formula  system  method  remark  reaction energy from the separated reactants to the adsorbed products [eV]
amorphous HfO₂ surface bearing 6.7 OH groups per nm²  reaction O-H* + HfCpCl3 → O-HfCl3* + CpH (HfCpCl3 = trichloro(cyclopentadienyl)hafnium) at a full inhibitor layer of butanethiol (bound by BuSH + OH* → C4H9S* + H2O; 3.3 per nm²), simulation cell cross-section 1.19 nm²  ωB97M-V//r2SCAN+rVV10  not checked against measurements; a surface atom is drawn up, over an unknown barrier; one patch of a glass that a learned potential made  0.21
O-precovered W(110) (θ = 0.5 ML, threefold hollows, 2×1 structure)  reaction Hf(NMe2)4 → Hf(NMe2)3* + NMe2* (Hf(NMe2)4 = tetrakis(dimethylamido)hafnium) at a full inhibitor layer of aniline (bound by aniline → C6H6N* + ½ H2; 3.5 per nm²), less one molecule per cell,, simulation cell cross-section 1.70 nm²  optB88-vdW//r2SCAN+rVV10  not checked against measurements  -0.47